Compound; Symmetry; System; Functional; Calculated band-gap energy [eV]; expt.
Ba2Pt4GeSb3; P-4m2; +0.8% biaxial strain in the (110) plane; r2SCAN meta-GGA; 0.0; -
Mg2MoInO6; R3; +2% biaxial strain in the (0001) plane, other dimensions held; r2SCAN meta-GGA; 0.0; -
trigonal Ba3Ca2Nb4O15; P3m1, No. 156; on the lattice of Ba3Sr2Nb4O15; HSE06 hybrid DFT; 4.1; -
trigonal AgCo4Ni3; P3m1, No. 156; -; AM05; 0.0; -
Cs4Li3AgTi2Te8; C2; +2% biaxial strain in the (001) plane; TM; 1.4; -
orthorhombic KCO2H; Cmcm, No. 63; -; vdW-DF-cx; 4.1; -
C6H4F8N2O6; P-1; +1.6% biaxial strain in the (100) plane, other dimensions held; HISS; 7.4; -
orthorhombic ordered Sn0.25Ge0.75Se0.75Te0.125S0.125; Imm2, No. 44; -; DFT (PBEsol); 0.0; -
hexagonal Mn3Sn; -; at 2 GPa; PBEsol+SOC; 0.0; Mn3Sn (P63/mmc) at ambient pressure: band gap 0 eV (a metal, no gap)
Te3Se4; C2/m; at 1.5 GPa; vdW-DF3-opt2; 0.0; -
rhombohedral COS; R3m, No. 160; -; DD-r2SCANH; 8.6; -
trigonal PbHgSSe; P3m1, No. 156; -; evGW@r2SCAN; 1.0; -